Calculations on the reaction MoH2Cp2* → MoH2(cyclo[CCHCHCHCH])(Cp)* + H* on Mo(321) precovered with 1.8 (Cp) per nm² (1.67 nm² cell) with harmonic transition-state theory on r2SCAN+rVV10//rev-vdW-DF2 (remark: the same calculation in rev-vdW-DF2 missed its lab check on clean surfaces' barriers; any barrier to entering the layer is left out; may be too fast, as any rise to the separated fragments isn't counted) yield a log10 of the reaction probability per collision from the gas (300 °C, if the layer doesn't block it) of 0.0.